Computed values

CsNaO8BrCl [R3m]; r²SCAN; V/N: 16 Å³/atom
SNF [P-421c], at 1 GPa; G0W0+BSE; binding energy E_bind of the lowest momentum-direct exciton: 1.463 eV; spectral position of the lowest-energy bright exciton: 4.650 eV; spectral reflectance at 589 nm: 9.290 %; n(589 nm): 1.877
MgLaCu [C2/m], at 2 GPa; GGA-PBEsol; density of states within about 0.2 eV of the Fermi energy: 0.883 states/eV per atom
CdI2-type NiO2, [11-20]–[1-100] shear strain: +2.25%; TM (remark: doubtful); reciprocal of the direction-averaged inverse hole effective mass: 3.336 mₑ
MoTiZr2S8 [P-3m1]; r²SCAN+D3(BJ); density: 3.942 g/cc; mean nearest-neighbor separation: 2.491 angstrom; lattice parameter along the a axis: 3.506 angstrom; c-axis lattice parameter: 23.06 angstrom; mean distance between the molybdenum site and the 6 closest atoms: 2.465 angstrom
C5H11NO2 [P21/c], at 4 GPa; MGGAC (remark: doubtful); electron effective mass m*: 3.68 mₑ
BiRb2CsO4 [I-42m]; optB88-vdW (remark: doubtful); reciprocal of the direction-averaged inverse hole effective mass: 3.681 mₑ
YScO3 [R-3]; GGA-PBEsol; frequency of the lowest Γ-point optical mode (negative values denote imaginary frequencies): 131.8 cm-1; orientationally averaged electronic relative permittivity εr,∞: 4.111; mean long-wavelength refractive index: 2.028; ne − no: -0.145